Calculated properties

- (100)-oriented nickel with a clean surface, etch step CF4(g) → CF3 (on 3 Ni) + F (on 2 Ni) (CF4 breaking its C-F bond), simulation cell with a 0.96 nm² cross-section parallel to the surface: r2SCAN+rVV10 Bader charge of the reacting Ni atom at the transition state 0.23 e, Bader charge of the reacting C atom at the transition state 2.24 e, Bader charge of the reacting F atom at the transition state -0.66 e
- interstitial O in amorphous In-Ga-Zn oxide (In:Ga:Zn = 5:1:6), at a site where it rests at charge 0 as a peroxide ion, with O bonded to In at 2.17 Å, Zn at 2.21 Å, In at 2.55 Å, and O bonded to In at 2.13 Å, In at 2.38 Å, In at 2.41 Å: DFT-r2SCAN (remark: a learned potential made the glass; not checked against measurements, and a related check on crystals missed; a single hole may be bound too weakly; one site in one model; a lower form of another sort isn't counted) transition level below conduction band (-1/-2) 0.95 eV, transition level above valence band (-1/-2) 0.02 eV